Calculated properties

Crystal & Method & Remark & Segregation energy relative to the most stable site in bulk Cu (negative = favourable) [eV] \\
\hline
intergranular diffusion of As along the Σ9 (221)[1$\bar{1}$0] symmetric tilt boundary in fcc Cu & PBEsol & the same calculation in r2SCAN missed its lab check & -0.41 \\